Computed values

r2SCAN+rVV10 gives a surface W atom (bonded to 10 W, and to C of the adsorbate; level with the adsorbate-free surface's top heavy atom; one of 2 alike) beside the adsorbed product of the step AlMe3 → AlMe2* + Me* on adsorbate-free W (110) facet (adsorption density 0.88 nm⁻²) (remark: the product may have lower forms) a shortest W-W bond distance of 2.68 Å, a maximum W–W bond length of 3.20 Å and a W(surface)-C(adsorbate) bond distance of 2.28 Å.